Computed values

| crystal | symmetry | theory | result |
|---|---|---|---|
| La2Pd4Zn3Sn | P-4m2 | DFT (r2SCAN) | interband ε2 (0.5 eV) 71; interband ε2 (0.75 eV) 48; interband ε2 (1 eV) 46; interband ε2 (1.25 eV) 28; interband ε2 (1.5 eV) 21; interband ε2 (2 eV) 14 |
| Ag2Cr3TaS8 | P1 | DFT (r2SCAN) | energy above hull 8 meV/atom; cohesive energy 4.29 eV/atom; density 4.58 g/cm³; formation energy with spin-orbit coupling -0.880 eV/atom |